Calculated properties

ωB97M-V//ωB97X-D3(BJ) gives gaseous Mo(PF3) (name: (trifluorophosphine)molybdenum) (remark: a ground state's spin is unsure) a Mo 4d share of the orbital emptied by vertical ionization of 75 %, a P 3p share of the orbital emptied by vertical ionization of 14 %, a F 2p share of the orbital emptied by vertical ionization of 6 % and a root-mean-square radius of the orbital emptied by vertical ionization of 1.5 Å.

ωB97M-V//ωB97X-D3(BJ) gives gaseous MoOBr3 (name: tribromooxomolybdenum) a Mo 4d share of the orbital emptied by vertical ionization of 56 %, a Br 4p share of the orbital emptied by vertical ionization of 38 % and a root-mean-square radius of the orbital emptied by vertical ionization of 1.8 Å.

ωB97M-V//ωB97X-D3(BJ) gives gaseous MoCl2Br (name: bromodichloromolybdenum) a Mo 4d share of the orbital emptied by vertical ionization of 66 %, a Br 4p share of the orbital emptied by vertical ionization of 24 %, a Cl 3p share of the orbital emptied by vertical ionization of 8 % and a root-mean-square radius of the orbital emptied by vertical ionization of 1.7 Å.

ωB97M-V//ωB97X-D3(BJ) gives gaseous MoCl5(AsH3) (name: (arsine)pentachloromolybdenum) a Mo 4d share of the orbital emptied by vertical ionization of 62 %, a Cl 3p share of the orbital emptied by vertical ionization of 35 % and a root-mean-square radius of the orbital emptied by vertical ionization of 1.7 Å.

ωB97M-V//ωB97X-D3(BJ) predicts that gaseous Mo(C2H4)(CO)4 (name: tetracarbonyl(ethylene)molybdenum) has a Mo 4d share of the orbital emptied by vertical ionization of 64 %, a O 2p share of the orbital emptied by vertical ionization of 18 %, a C 2p share of the orbital emptied by vertical ionization of 14 % and a root-mean-square radius of the orbital emptied by vertical ionization of 1.8 Å.

ωB97M-V//ωB97X-D3(BJ) predicts that gaseous MoMeF2 (name: difluoro(methyl)molybdenum) has a Mo 4d share of the orbital emptied by vertical ionization of 79 %, a F 2p share of the orbital emptied by vertical ionization of 18 % and a root-mean-square radius of the orbital emptied by vertical ionization of 1.2 Å.

ωB97M-V//ωB97X-D3(BJ) gives gaseous MoSF (name: fluorosulfidomolybdenum) a Mo 4d share of the orbital emptied by vertical ionization of 38 %, a Mo 5s share of the orbital emptied by vertical ionization of 38 %, a S 3p share of the orbital emptied by vertical ionization of 16 %, a share of the orbital emptied by vertical ionization that lies outside the free atoms' occupied shells of 6 % and a root-mean-square radius of the orbital emptied by vertical ionization of 1.7 Å.

ωB97M-V//ωB97X-D3(BJ) gives gaseous MoCl(CO) (name: carbonylchloromolybdenum) a Mo 4d share of the orbital emptied by vertical ionization of 51 %, a Mo 5s share of the orbital emptied by vertical ionization of 39 %, a Cl 3p share of the orbital emptied by vertical ionization of 5 % and a root-mean-square radius of the orbital emptied by vertical ionization of 1.6 Å.